Calculated properties

Calculations on BrIrSe (P6<sub>3</sub>mc) with HSE06 yield a calculated band gap of 2.24 eV.
Calculations on AsIr (Pnma) with r²SCAN+rVV10 yield a calculated band gap of 0.00 eV.
Calculations on Cu2NiO3 (C2/m) with r2SCAN yield a calculated band gap of 0.49 eV.
Calculations on F<sub>6</sub>Li<sub>2</sub>Si (P-31m) with DD-r²SCANH yield a calculated band gap of 15.81 eV.
With r2SCAN, we obtain for CCeTh (P4/nmm) a calculated band gap of 0.00 eV.
With r2SCAN, we obtain for B<sub>4</sub>Co<sub>9</sub>Ge<sub>2</sub>U<sub>3</sub> (P6/mmm) a calculated band gap of 0.00 eV.
With HSE06, we obtain for O<sub>2</sub>Zr (Pnma) a calculated band gap of 5.73 eV. Experiment gives O2Zr (phase not stated) a band gap of 5.8 eV (indirect).
Calculations on MnNbO<sub>6</sub>Pb<sub>2</sub> (P1) with PBE+U yield a calculated band gap of 0.98 eV.
Calculations on Rb3CuO2 (P42/mnm) with HSE06 yield a calculated band gap of 3.05 eV.
With DD-r²SCANH with spin-orbit coupling, we obtain for IOY (P4/nmm) a calculated band gap of 4.91 eV.
With r²SCAN+rVV10, we obtain for Cl<sub>3</sub>HgRb (P6<sub>3</sub>/mmc) a calculated band gap of 2.53 eV.
Calculations on LiTlMnF6 (P312) with r²SCAN+U yield a calculated band gap of 1.02 eV.